formula & symmetry & method & magnetization M [μB per atom] \\
\hline
trigonal CsZn(CO₃)F & P3 & r2SCAN & 0.0 \\
orthorhombic GeIBr & Pnma & r2SCAN & 0.0 \\